DFT results

- Cd2Zn3HgS5Te (space group P1, no. 1): r2SCAN energy of formation -0.73 eV/atom
- ordered TlBr0.8I0.2 (space group C2/m, no. 12): r2SCAN energy of formation -1.02 eV/atom